## Sc2InGaN4 in Ima2, at 5 GPa
PBEsol results
volume per atom: 13.3 Å³ per atom

## TaTiO4 in P2/c
optPBE-vdW results
net magnetic moment μ: 0.17 μB per atom

## Sc2SSe2 in R3m
vdW-DF2 results
volume per atom: 25.4 Å³ per atom

## NaSnCl3 (sodium trichlorostannate) in Cm
TASK results
me*: 0.94 mₑ

## W2AlLiO8 in P-3m1
AM05 results
formation energy: -2.31 eV atom⁻¹

## CdNaF3 in R3c, uniaxial strain ε = +2% along [11-20]
HSE06 results
unit cell dimension a: 5.769 Å
cell parameter along the c axis: 15.11 Å
ρ_calc: 4.345 g/cm^3
mean distance to the closest neighbouring atom: 2.230 Å
d_min(Na–first shell): 2.277 Å
distance from Na to its farthest first-shell neighbor: 2.417 Å

## Cu4Cd3Rh in I4/mmm
HISS results
remark: without LO-TO splitting
top zone-centre optical mode: 195 cm⁻¹

## Ni2Co3RuTa2 in Cmmm
r²SCAN results
bulk modulus K: 236 GPa